Crystal; Space group; Case; Theory; Remark; Substitutional energy [eV]
Gd3Cu3Sb4; No. 220; Si at the Sb position, 1 out of 16; r²SCAN; -; 1.19
TlSe-type InGaTe2; I4/mcm; Cd substituting for Ga, 1 in 8; r²SCAN; -; 0.19
Cs2Li2HfSe4; No. 21; Sr at the Cs position, 1 out of 8; r2SCAN+D3(BJ); doubtful: it includes the strain energy of another functional's geometry; 1.18
K2TiSnO6; No. 99; Pb at the Sn position, 1 out of 4; HSE; -; 2.62
Hf3Te2; I4/mmm; Ta substituting for Hf (13-fold site), 1 in 15; r2SCAN+D3(BJ); -; 0.95
Zr5NiSb3; No. 193; Ta at the Zr position (8-fold site), 1 out of 20; r²SCAN; -; 1.29
BaPdAg2Ga4; No. 166; Ni at the Pd position, 1 out of 4; optB88-vdW; doubtful: it includes the strain energy of another functional's geometry; 0.74
zinc tin antimonide; No. 122; P at the Sn position, 1 out of 8; SG4; doubtful: it includes the strain energy of another functional's geometry; 1.02
Mg2Cd5STe6; No. 8; Se at the Te position (site 5 of 6), 1 out of 12; r2SCAN+SOC; doubtful: it includes the strain energy of another functional's geometry; -0.46
VGa2Al8; No. 2; Zn at the Ga position, 1 out of 6; r2SCAN+SOC; doubtful: it includes the strain energy of another functional's geometry; -0.03
ScHfZr2N; No. 10; Bi at the Sc position, 1 out of 6; GGA-PBEsol; -; -0.21
CsCl-type YIn; -; Zr at the Y position, 1 out of 16; MACE-MPA-0 (machine-learned potential); -; 0.90
La4BiAs2Se; No. 10; W at the Bi position, 1 out of 4; GGA-PBEsol; -; 6.03
AgIn3P2Te2; No. 115; Ge at the P position, 1 out of 8; SevenNet-0+D3(BJ) (machine-learned potential); -; 0.55
zinc gallium oxide; No. 74; Mg at the Zn position, 1 out of 4; GGA-PBEsol; -; -2.95
In6PAs2Sb3; No. 156; Ge at the As position (site 2 of 2), 1 out of 6; PET-MAD-S 1.6 (machine-learned potential); -; 1.14
ScTl2SbTe4; No. 10; Cd at the Tl position (site 1 of 2), 1 out of 8; r²SCAN; -; 0.73
cesium sodium iron chloride; No. 139; Br at the Cl position, 1 out of 18; HSE; -; 0.42
A15 V3Sb; -; As at the Sb position, 1 out of 8; r2SCAN+D3(BJ)+SOC; -; -0.85
K2PbZrSe4; No. 10; As at the Se position (6-fold site), 1 out of 16; r²SCAN; doubtful; 1.94
GaAl5As3Sb3; No. 156; S at the As position (next to 1 Al and 3 Ga), 1 out of 12; HSE; -; 0.40
LiAgAl2S4; I-4; As substituting for S, 1 in 16; HSE; -; 2.69
2H-tantalum(IV) selenide; No. 194; Sb at the Se position, 1 out of 16; r2SCAN+D3(BJ); doubtful: the cells may differ in a second way, such as a distortion that only some of them made, so their differences needn't come from the stated change; 2.27
NaCd4As3; R-3m; Bi substituting for Cd (4-fold site), 1 in 16; r2SCAN-L; doubtful: it includes the strain energy of another functional's geometry; 1.33
Mo4S5Se2Te; -; Cl substituting for Se (site 2 of 2) in a sheet, 1 in 8; MACE-MPA-0 (machine-learned potential); -; 0.13
In2GaAlAs4; No. 6; P at the As position (next to 1 Ga and 3 In), 1 out of 16; MACE-MPA-0+D3(BJ) (machine-learned potential); -; -0.20
cubic tin(IV) oxide; No. 205; As at the O position, 1 out of 16; r²SCAN; -; 7.16
HfTi7C2N2; No. 25; Si at the C position (site 2 of 2), 1 out of 8; r2SCAN-L; doubtful: it includes the strain energy of another functional's geometry; 2.85
YZr2Zn9; No. 12; Nb at the Zr position, 1 out of 6; r2SCAN+SOC; doubtful: it includes the strain energy of another functional's geometry; 0.53
pentamolybdenum trisilicide; No. 15; Fe at the Si position (next to 8 Mo and 2 Si), 1 out of 12; r2SCAN+rVV10; -; 1.61
Au4Ag3Bi; No. 51; Li at the Au position (site 1 of 2), 1 out of 16; HSE; -; -0.81
tricopper silicide; No. 12; Bi at the Si position, 1 out of 8; vdW-DF3-opt2; doubtful: it includes the strain energy of another functional's geometry; 1.68